DFT results

## CaCu4In8 (I4/mmm)
r2SCAN results
C_abs/V of a small sphere in water (400–700 nm): 8.5 μm²/μm³
C_abs/V of a small sphere in water (700–1350 nm): 2.1 μm²/μm³

## Sc4InSbN2 (P-6m2)
r2SCAN results
C_abs/V of a small sphere in water (400–700 nm): 23 μm²/μm³
C_abs/V of a small sphere in water (700–1350 nm): 4.5 μm²/μm³

## CaLaRu2Sn2 (#99)
r2SCAN results
C_abs/V of a small sphere in water (400–700 nm): 17 μm²/μm³
C_abs/V of a small sphere in water (700–1350 nm): 4.5 μm²/μm³

## Sc3Au2Ga3 (#189)
r2SCAN results
C_abs/V of a small sphere in water (400–700 nm): 17 μm²/μm³
C_abs/V of a small sphere in water (700–1350 nm): 3.8 μm²/μm³